{"compound": "LiLa2Mg3(10-14) surface", "space_group": "R-3m, rhombohedral", "method": "r²SCAN", "surface energy [J/m²]": 0.9}
{"compound": "Al2GeAs", "space_group": "P-4m2, tetragonal", "method": "r²SCAN", "spin polarisation of the current, negative for the minority spin [%]": 0.00, "lowest plasma frequency of any direction [eV]": 1.50, "highest plasma frequency of any direction [eV]": 5.09, "resistivity times mean free path [10⁻¹⁶ Ω m²]": 24.2, "resistivity times mean free path, along the best axis [10⁻¹⁶ Ω m²]": 17.0, "resistivity times mean free path, along the worst axis [10⁻¹⁶ Ω m²]": 149.6}
{"compound": "scheelite-type PbWO4", "space_group": "I41/a, tetragonal", "system": "temperature: 900, bands: hse06, carriers: electrons, doping: 19", "method": "strained cells' levels (r²SCAN, without spin-orbit coupling)", "electrons' deformation potential [eV]": 0.6}
{"compound": "YHg2", "space_group": "P-62m", "method": "GGA-PBEsol", "bulk modulus [GPa]": 80}
{"compound": "ZnSi2Te", "space_group": "R3m, rhombohedral", "method": "G0W0 with spin-orbit coupling", "theoretical band gap [eV]": 1.1}
{"compound": "ordered Ga0.5Al0.5Sb", "space_group": "P-4m2, tetragonal", "method": "r²SCAN+rVV10", "energy of formation [eV per atom]": -0.2}
{"compound": "Na3IrB", "space_group": "P4/nmm, tetragonal", "method": "r²SCAN, from the optical spectrum", "plasma energy of the free electrons [eV]": 4.36}
{"compound": "NiSi5P4", "space_group": "I-4", "method": "r²SCAN", "net moment [μB per atom]": 0.0}
{"compound": "ThAu2", "space_group": "P6/mmm", "method": "r²SCAN with the coupling to phonons", "Sommerfeld coefficient γ in r2SCAN [mJ/(mol K²)]": 4.98}
{"compound": "ZrPdSn", "space_group": "F-43m, cubic", "method": "full matrix elements in PBEsol, on HSE06's bands", "hole mobility from full matrix elements [cm²/(V s)]": 150}
{"compound": "Sr2LaO3", "space_group": "I4/mmm, tetragonal", "method": "r²SCAN", "volume [Å³ per atom]": 17}
{"compound": "AcMgSb2", "space_group": "Pbcm, orthorhombic", "method": "r²SCAN, from the Fermi surface", "mean plasma frequency [eV]": 2.95}
{"compound": "Sr3PbO4(120) surface", "space_group": "Fmm2, orthorhombic", "method": "r²SCAN", "surface energy [J/m²]": 0.9}
{"compound": "ordered Ta1.5Nb1.5O5F4", "space_group": "Cm, monoclinic", "method": "r²SCAN", "net moment [μB per atom]": 0.0}
{"compound": "LaCr3O6", "space_group": "Pnma, orthorhombic", "method": "r²SCAN+U", "net moment [μB per atom]": 0.0}
{"compound": "Sr2Pb", "space_group": "P63/mmc, hexagonal", "method": "HSE", "density [g/cm³]": 5.65, "energy above competing phases [meV/atom]": 40}
{"compound": "CsIn3Te4", "space_group": "C2/c, monoclinic", "method": "r²SCAN+rVV10", "density [g/cm³]": 5.00, "energy above competing phases [meV/atom]": 70, "cohesive energy [eV/atom]": 2.95}
{"compound": "TaBeAl", "space_group": "P63/mmc, hexagonal", "method": "r²SCAN", "energy of formation [eV per atom]": -0.2}
{"compound": "InGa2N3", "space_group": "P61", "method": "r²SCAN", "density [g/cm³]": 6.48, "energy above competing phases [meV/atom]": 29, "cohesive energy [eV/atom]": 4.16}
{"compound": "monoclinic CuO", "space_group": "C2/c", "system": "temperature: 300", "method": "Boltzmann equation in r²SCAN+U", "mean width of the phonons, as a share of their frequency, in r2SCAN+U at 300 K [%]": 0.9, "share of the lattice thermal conductivity that is tunnelling between modes at 300 K by the Boltzmann equation in r2SCAN+U [%]": 0.36}
{"compound": "InCTe", "space_group": "P-6m2, hexagonal", "method": "r²SCAN+rVV10", "energy of formation [eV per atom]": -0.3}
{"compound": "CaRe4Si2", "space_group": "Pnnm, orthorhombic", "method": "r²SCAN", "density [g/cm³]": 12.48, "cohesive energy [eV/atom]": 6.30, "states at Fermi level [per eV per atom]": 0.275}
{"compound": "ordered Zr0.5Ti0.5N", "space_group": "R-3m, rhombohedral", "method": "r²SCAN+rVV10", "bulk modulus [GPa]": 275}
{"compound": "Ru2ZrSi", "space_group": "Fm-3m, cubic", "system": "temperature: 900, bands: hse06, carriers: holes, doping: 19", "method": "perturbation theory (r²SCAN)", "electronic permittivity, as AMSET was given it": 27.5}